formula  case  method  remark  result
gaseous RhI⁻  doublet, anion of: rhodium monoiodide  r2SCAN-D4//ωB97X-D3(BJ)  -  change in electronic energy from doublet to quartet 0.11 eV
GeEt4 adsorbed on hydroxylated α-Al2O3(0001), with 15.3 bridging OH per nm²  coverage 0.73 per nm², intact  HSE06-D3//r2SCAN+rVV10  not checked against measurements  adsorption energy, defined as E(adsorbate/surface) − E(surface) − E(free adsorbate) -0.83 eV
bare Mo(110)  C atom (in C3H7Si; bonded to 3 H and C) of reacted Si(nPr)Cl3 (split into C3H7Si (on Mo) and 3 × Cl (on Mo)), coverage 0.89 per nm²  r2SCAN on r2SCAN+rVV10 geometries  other products may be lower  Bader effective charge of carbon in the ground state 0.02 e
cubic diamond (carbon)  H_i-As_C complex, charge 0, C3v symmetry, local vibrational mode: the highest of 2, mainly a stretch of As-H  PBEsol at r2SCAN's lattice  -  harmonic wavenumber ν̃ 2683 cm^-1